We ran r2SCAN + a Boltzmann size-effect model on Ca2MgPd2 in Immm, orthorhombic ((001) top surface, current along [100], single crystal with fully diffuse surfaces) (remark: not checked against measurements; its bulk resistivity comes from a calculation that missed its lab check) and found that its thin-film resistivity at 295 K (5 nm thick) is 11.9 μΩ cm, its thin-film resistivity at 295 K (10 nm thick) is 9.16 μΩ cm and its thin-film resistivity at 295 K (20 nm thick) is 7.67 μΩ cm.